Simulation summary

Task: estimate the PBEsol ΔSCF on r2SCAN+rVV10 geometries result for a Si atom (in H5O3Si2; bonded to H, O and Si, and to O of the surface) of the adsorbed product of the step O-SiH2(SiH3)* + O3 → O-SiH(SiH3)(OOOH)* (earlier: Si3H8 binds at O-H and loses SiH3 as SiH4) on α-cristobalite SiO₂(101) surface with 4.9 single silanol groups per nm² (adsorption density 0.61 nm⁻²) (remark: its lab check passed, but had no case like this; the product may have lower forms).
Answer: E_B(Si 2p3/2) (adsorbate-free surface E_vac = 0, calibrated to one experimental line) 107.22 eV and Si 2p3/2 BE shift from the substrate signal -1.18 eV

Q: What does DD-r2SCAN give for Sn-site Ni in rutile SnO₂ (overall spin moment 1 μB when the defect charge is +1, 0 μB when it is 0)?
A: The configuration coordinate displacement ΔQ for the +1/0 transition is 2.89 amu^½ Å and the maximum displacement of any atom between the q = +1 and q = 0 geometries is 0.15 Å.

Q: What does transition-state theory with Eckart tunneling on PW6B95-D3(BJ)//ωB97X-D3(BJ) give for the gas-phase abstraction NiCl2 + GeH3 → NiCl + GeH3Cl (remark: not checked against measurements; in ωB97M-V at 300 °C it's limited by collisions, so only an upper bound; overstated, as the saddle lies below the reactants)?
A: The log₁₀[k_∞(100 °C)/(cm³ molec⁻¹ s⁻¹)] is -9.5, the log₁₀[k_∞(200 °C)/(cm³ molec⁻¹ s⁻¹)] is -9.4, the log₁₀[k_∞(300 °C)/(cm³ molec⁻¹ s⁻¹)] is -9.4 and the log₁₀[k_∞(400 °C)/(cm³ molec⁻¹ s⁻¹)] is -9.4.

Task: estimate the r2SCAN+rVV10//rev-vdW-DF2 result for the reaction Ru(EtCp)(dmpd)* → Ru(CH3C(CH)CHC(CH2)CH3)(EtCp)* + H* on Ru(10-15) precovered with 1.2 dmpd per nm² (1.69 nm² cell, dmpd: 2,4-dimethylpentadienyl) (remark: the same calculation in rev-vdW-DF2 missed its lab check on clean surfaces' barriers).
Answer: forward barrier E_a,fwd, referenced to the adsorbed reactant 0.24 eV, transition-state energy relative to the gas-phase reactant -2.45 eV and transition-state energy relative to that on the clean surface, both referenced to the gas phase 1.90 eV

Task: estimate the LAK on r2SCAN geometries result for an O atom (bonded to 3 Ga at 1.82 to 1.92 Å) in non-crystalline Ga₂O₃ (quenched sample no. 7, free of defects) (remark: such values missed their lab check; a learned potential made the glass).
Answer: ¹⁷O NMR quadrupolar coupling parameter C_Q 5.02 MHz

Q: What does r2SCAN with semicore states give for a Ga atom (bonded to 5 O at 1.86 to 2.02 Å) in amorphous In-Ga-Zn-O (In:Ga:Zn = 2:3:1) (quenched sample no. 6, free of defects) (remark: such values missed their lab check; a learned potential made the glass)?
A: The ⁷¹Ga quadrupolar coupling constant C_Q is -12.3 MHz.

Task: estimate the RPBE//rev-vdW-DF2 result for *Co(CH₂CHCH₂)(CO)₃ decomposition to *Co(CH₂CHCH₂)(CO)₂ + *CO over the Si-terminated (111) facet of CoSi₂ already covered by 8.1 H adatoms per nm² (A = 1.49 nm²) (remark: the layer has a lower arrangement that the search missed; it binds differently on the clean surface).
Answer: transition-state energy relative to that on the clean surface, both referenced to the gas phase -0.53 eV

Q: What does HSE06 on r2SCAN geometries give for He_i at the 30° Shockley partial in Ge (space group Fd3̄m, #227) (Burgers vector 1/6⟨112⟩, line along ⟨110⟩, glide plane (111), core structure: glide set, with its core atoms paired along the line, one defect per 16.1 Å of line) (remark: the same calculation in r2SCAN missed its lab check in Si; an electronic state is unsure)?
A: The defect–dislocation interaction energy, attraction counted as positive, Fermi energy 0.11 eV above the valence band edge is 0.55 eV and the defect–dislocation interaction energy, attraction counted as positive, Fermi energy 0.61 eV above the valence band edge is 0.55 eV.